{"compound": "SrAu2Ge2", "space_group": "Fmmm, no. 69", "method": "r²SCAN", "D(E) averaged from about 0.4 eV below to about 0.4 eV above EF [states/eV per atom]": 0.323}
{"compound": "SrPtAs", "space_group": "P63/mmc, no. 194", "system": "(11-20) slab, 6.5 Å thick film", "method": "GGA-PBE", "remark": "doubtful", "D(E) averaged from about 0.4 eV below to about 0.4 eV above EF [states/eV per atom]": 0.906}
{"compound": "PtCu", "space_group": "P3m1, no. 156", "system": "Co at the Cu position (site 2 of 3), with 8.33% cobalt", "method": "LDA", "D(E) averaged from about 0.4 eV below to about 0.4 eV above EF [states/eV per atom]": 0.712, "spin polarisation in the vicinity of the Fermi level [%]": -19.84, "net μ_spin per cell [Bohr magnetons]": 1.823, "maximum local spin moment [Bohr magnetons]": 1.467}
{"compound": "Ba2ZrNbO6", "space_group": "P4/mmm, no. 123", "system": "neutral Ba-site vacancy, supercell size: 30 atoms", "method": "GGA-PBE", "D(E) averaged from about 0.4 eV below to about 0.4 eV above EF [states/eV per atom]": 0.093}
{"compound": "α-CTa2", "space_group": "P-3m1", "system": "neutral C vacancy, 27-atom cell", "method": "GGA-PBEsol", "D(E) averaged from about 0.4 eV below to about 0.4 eV above EF [states/eV per atom]": 0.477}
{"compound": "Si4Ge3C", "space_group": "P-43m", "method": "GFN1-xTB (tight binding)", "D(E) averaged from about 0.4 eV below to about 0.4 eV above EF [states/eV per atom]": 0.167, "G_Hill [GPa]": 46.20, "Young's modulus E in the Hill approximation [GPa]": 120.0, "ΔH_mix relative to SiGe (F-43m) and SiC (F-43m) [meV/atom]": 138.3, "Voigt-Reuss-Hill Poisson ratio ν_VRH": 0.299, "HV (empirical estimate) [GPa]": 6.976}
{"compound": "LaFe4P12", "space_group": "Im-3, no. 204", "system": "Al at the Fe position, with 25% aluminum", "method": "GGA-PBE", "D(E) averaged from about 0.4 eV below to about 0.4 eV above EF [states/eV per atom]": 0.161}
{"compound": "TiMoSe4", "space_group": "P-6m2", "system": "neutral Se vacancy (next to 3 Ti), 24-atom cell", "method": "PBE+D3(BJ)", "D(E) averaged from about 0.4 eV below to about 0.4 eV above EF [states/eV per atom]": 0.302}
{"compound": "Sn2Pb3Ge5", "space_group": "C2, no. 5", "method": "r²SCAN", "D(E) averaged from about 0.4 eV below to about 0.4 eV above EF [states/eV per atom]": 0.098}
{"compound": "BaSr3", "space_group": "Fm-3m, no. 225", "system": "neutral Ba-site vacancy, supercell size: 32 atoms", "method": "GGA-PBEsol", "D(E) averaged from about 0.4 eV below to about 0.4 eV above EF [states/eV per atom]": 1.374}
{"compound": "fcc La", "method": "r²SCAN", "D(E) averaged from about 0.4 eV below to about 0.4 eV above EF [states/eV per atom]": 1.644}
{"compound": "V6Ni16Si7 G-phase", "system": "Ge at the Si position (site 2 of 2), 1 out of 7", "method": "optB86b-vdW", "D(E) averaged from about 0.4 eV below to about 0.4 eV above EF [states/eV per atom]": 0.957, "spin polarisation in the vicinity of the Fermi level [%]": 16.69, "net μ_spin per cell [Bohr magnetons]": 7.511, "maximum local spin moment [Bohr magnetons]": 0.938}